First-principles data

Compound & Space group & Theory & Remark & Result \\
\hline
Ca₃SiO₅ (C3S) & P-43m & PBEsol & doubtful & reciprocal of the direction-averaged inverse hole effective mass 2.277 m_e \\
CdLi₂O₄Pb & I-42m & PBEsol & doubtful & reciprocal of the direction-averaged inverse hole effective mass 2.416 m_e \\
Ba₃Cl₃P & Pm-3m & PBEsol & - & reciprocal of the direction-averaged inverse hole effective mass 0.337 m_e; Voigt–Reuss–Hill shear modulus 17.82 GPa; VRH Young's modulus 45.16 GPa; stiffness matrix element C11 78.22 GPa; stiffness matrix element C12 9.47 GPa \\
GaInO₈V₂ & C2/m & N12 & - & reciprocal of the direction-averaged inverse hole effective mass 2.085 m_e; energy relative to the composition-weighted average of InVO₄ and GaVO₄ in their Cmcm forms -0.246 meV/atom \\